Computed values

r2SCAN on HSE06 geometries predicts that Si on Al's site next to interstitial N in wurtzite AlN (P63mc) (charge -1, spin 1/2, about C1 symmetry, nucleus: Al with 5 N at 1.92 to 2.08 Å, 2.94 Å from the atom with the most spin) (remark: this charge is never the stable one; the isotropic part lacks core polarization) has an isotropic ²⁷Al HFCC of 29.0 MHz and a ²⁷Al anisotropic hyperfine constant b (A∥ = a + 2b) of 1.39 MHz.
DD-PBE0 on HSE06 geometries gives a calcium–vacancy defect pair (Ca_Al–V_O) in α-alumina (charge 0, spin 1/2, about C1 symmetry, nucleus: Al with 5 O at 1.80 to 1.97 Å, 2.91 Å from the atom with the most spin) (remark: the isotropic part lacks core polarization) an isotropic ²⁷Al HFCC of 81.3 MHz and a ²⁷Al anisotropic hyperfine constant b (A∥ = a + 2b) of 10.5 MHz.